Calculated properties

Within PET-OMAD-S (machine-learned potential), HfTiVN3 (P3m1) is found to have a lowest optical phonon at the zone centre (negative if imaginary) of 129.8 cm⁻¹.